Crystal  Case  Theory  Remark  Segregation energy from the same sort of site in bulk NiSi (negative if bound) (most stable site) [eV]
Co substituting for Si at the (110) twin boundary in MnP-type NiSi  1.47 solute atoms per nm²  DFT (PBEsol)  not checked against measurements  -1.12